Calculated properties

Formula	Functional	Remark	Result
P6/mmm CoSn(10-10) on P63/mmc Mg(0001), fit 4	r2SCAN+rVV10	-	work of separation 2.23 J m-2; shortest interfacial contact distance 2.60 angstrom; contact potential 0.441 eV
AlAs/AlP heterojunction on a (110) GaAs0.5P0.5 substrate	HSE06 + spin-orbit coupling	-	conduction band offset ΔEc (positive if lower in AlAs) -0.140 eV; valence band offset ΔEv (positive if lower in AlP) 0.612 eV; theoretical energy gap of AlAs 1.70 eV; theoretical energy gap of AlP 2.17 eV
Sr2Ta2O7(010)/BaSrTi2O6(100) [perovskite (110)] interface	r2SCAN+rVV10 with HSE06 band edges	-	valence band offset ΔEv (positive if lower in BaSrTi2O6) -0.845 eV; conduction band offset ΔEc (positive if lower in BaSrTi2O6) 0.207 eV
Cmcm ZrGe2(021) on Fm-3m Pt(111)	r2SCAN+rVV10	-	work of separation 3.50 J m-2; shortest interfacial contact distance 2.35 angstrom; contact potential -1.19 eV
β-Al0.25In0.25Ga1.5O3/β-(Al0.125Ga0.875)2O3 heterojunction on a (010) β-In0.25Ga1.75O3 substrate	a dielectric-dependent hybrid + spin-orbit coupling	-	conduction band offset ΔEc (positive if lower in β-Al0.25In0.25Ga1.5O3) 0.195 eV; theoretical energy gap of β-Al0.25In0.25Ga1.5O3 4.90 eV; theoretical energy gap of β-(Al0.125Ga0.875)2O3 5.05 eV
I-42d SiO2(101) on R-3m RbPrSe2(10-14)	r2SCAN+rVV10 with HSE06 band edges	4f levels left out	valence band offset ΔEv (positive if lower in RbPrSe2) -3.16 eV; conduction band offset ΔEc (positive if lower in RbPrSe2) 2.15 eV
Pm-3m HoTl(100) on Amm2 BaTiO3(100)	r2SCAN+rVV10	this method failed a lab check: work of separation	work of separation 3.08 J m-2
WC(10-10) covered by Tl(10-10)	r2SCAN+rVV10	-	work of separation 1.63 J m-2; shortest interfacial contact distance 2.37 angstrom; contact potential -1.83 eV
YOI on ZrSe2	r2SCAN+rVV10	-	interlayer binding energy 11.9 meV/Å^2; interfacial distance 3.65 angstrom; interface dipole potential step -0.106 eV
K2S3(100)/Li3NbO4(110) interface	r2SCAN+rVV10 with HSE06 band edges	-	valence band offset ΔEv (positive if lower in Li3NbO4) 2.22 eV; conduction band offset ΔEc (positive if lower in Li3NbO4) -0.895 eV
Fm-3m Pt(100) on I41/amd HfSiO4(110)	r2SCAN+rVV10 with HSE06 band edges	this method failed a lab check: a barrier's change between two metals on one substrate	n-type Schottky barrier height 2.97 eV; p-type Schottky barrier height 4.32 eV
TiAl/AlGaSb2(001) contact	r2SCAN meta-GGA	-	interface energy per unit area 0.828 J m-2
V(110) on top of BaO-terminated cubic perovskite-structured BaZrO3(001)	r2SCAN+rVV10	-	film–substrate separation 2.42 angstrom
Sr(10-11) covered by Ta3B2(111)	r2SCAN+rVV10	-	work of separation 2.02 J m-2; shortest interfacial contact distance 2.60 angstrom; contact potential 2.46 eV
ScAlO3(001) covered by PbSe(110)	r2SCAN+rVV10	-	work of separation 0.631 J m-2; shortest interfacial contact distance 2.54 angstrom; interfacial dipole energy -0.329 eV
TiN(100) covered by Ag3Sn(001), fit 2	r2SCAN+rVV10	-	work of separation 1.09 J m-2; shortest interfacial contact distance 2.49 angstrom; contact potential 1.54 eV